HSE06 gives Ge on Si's site near the interface of SiO2 on Si3N4 (0.9 Å into the amorphous SiO2 from interface 2, at a site bonded to 1 N + 3 O) (remark: one site in one model; a metastable level; this method missed its lab check; includes rebonding) a vertical level above valence band of amorphous Si3N4 (charge -1 to -2) of 4.51 eV, a relaxation energy after the vertical transition (charge -1 to -2) of 1.42 eV, a vertical level above valence band of amorphous Si3N4 (charge -2 to -1) of 1.06 eV, a relaxation energy after the vertical transition (charge -2 to -1) of 2.03 eV and a mass-weighted displacement ΔQ between the charge states (-1/-2) of 5.6 amu^½ Å.